Calculated properties

[HISS] dangling orbital on nitrogen bridging two Si atoms close to where nitrided SiO2 meets the (001) face of silicon, 1.9 Å into the amorphous SiO2 from interface 2, total charge 0, reaction: N-H → bare N + H on a nearby anion (remark: one path at one site in one model; not checked against measurements): energy barrier from the initial state to the transition state = 3.34 eV, reverse activation energy = 0.70 eV, ΔE = E_final − E_initial = 2.64 eV
[r²SCAN+rVV10] near-interface C dangling bond with three Si neighbours in SiO2 on the polar 4H-SiC surfaces, 0.8 Å into the 4H-SiC from interface 2, the C face, (000-1), of 4H-SiC against SiO2, total charge 0, reaction: C• + H2O → C-OH + H (remark: one path at one site in one model; the released atom ends up bonded, not free; an end point may not be fully relaxed; the path dips below its start; not checked against measurements): energy barrier from the initial state to the transition state = 2.88 eV, ΔE = E_final − E_initial = 2.10 eV